We ran BEEF-vdW on rev-vdW-DF2 geometries on an ordered monolayer of the phosphonic acid C6H7O3P (R-PO(OH)2 → RPO3H* + H*, R = phenyl, H* on a surface anion) on clean rutile SnO2(110) (coverage 3.11 molecules nm⁻², 2 per surface cell) (remark: not checked against measurements; sensitive to the slab's thickness; a proton has passed between the heads, so the equation gives their average form) and found that its grafting energy per molecule from the vapour onto the ungrafted surface (favourable when negative) is -2.93 eV.